DFT results

crystal  symmetry  case  theory  remark  net p spin on the atom (in its PAW sphere) [electrons]
monoclinic hafnium(IV) oxide  -  magnesium dopant on a hafnium site (Mg_{Hf}), charge -1, spin 1/2, about C1 symmetry, nucleus: O with 2 Hf at 1.98 to 2.06 Å and 1 Mg at 2.02 Å, 2.78 Å from the atom with the most spin  HSE06  this charge is never the stable one  0.019
β-trisilicon tetranitride  P6₃/m  vacancy-hydrogen pair (Va_{N}–Hᵢ), charge +1, spin 1/2, on the N site with 3 Si at a mean 1.73 Å, about Cs symmetry, nucleus: N with 3 Si at 1.69 to 1.74 Å, 3.16 Å from the atom with the most spin  HSE06  this charge is never the stable one  0.050
alpha-quartz silicon(IV) oxide  -  germanium-oxygen pair (Ge_{Si}–Oᵢ), charge +1, spin 1/2, about C1 symmetry, nucleus: O with 2 Si at 1.59 to 1.63 Å, 3.17 Å from the atom with the most spin  HSE06  -  0.019
theta-aluminum(III) oxide  -  hydrogen interstitial defect (Hᵢ), charge 0, spin 1/2, about Cs symmetry, nucleus: O with 4 Al at 1.82 to 2.00 Å, 2.25 Å from the atom with the most spin, mean of 2 alike  HSE06  this charge is never the stable one  0.021
beta-gallium sesquioxide  C2/m  copper dopant on a gallium site (Cu_{Ga}), charge -1, spin 1/2, on the Ga site with 6 O at a mean 2.00 Å, about C1 symmetry, nucleus: O with 2 Ga at 1.82 Å and 1 Cu at 1.95 Å, 1.95 Å from the atom with the most spin  HSE06  -  0.036
wurtzite GaN  P63mc  Ge on N's site, charge 0, spin 1/2, about C1 symmetry, nucleus: N with 4 Ga at 1.93 to 1.97 Å, 3.27 Å from the atom with the most spin  HSE06  -  0.049
ordered Hf₀.₅Zr₀.₅O₂  Pc  carbon-vacancy pair (C_{O}–Va_{O}), polar orthorhombic phase, Hf and Zr in alternate (001) planes, charge -1, spin 1/2, on the O site with 1 Hf and 2 Zr at a mean 2.11 Å and the O site with 2 Hf and 2 Zr at a mean 2.19 Å, about C1 symmetry, nucleus: O with 2 Zr at 2.13 to 2.18 Å and 2 Hf at 2.13 to 2.28 Å, 2.18 Å from the atom with the most spin  HSE06  this charge is never the stable one  0.009
hafnium(IV) silicate  I4₁/amd  oxygen divacancy (Va_{O}–Va_{O}), charge -1, spin 1/2, about C1 symmetry, nucleus: O with 1 Si at 1.60 Å and 2 Hf at 2.05 to 2.58 Å, 2.58 Å from the atom with the most spin  HSE06  this charge is never the stable one  0.005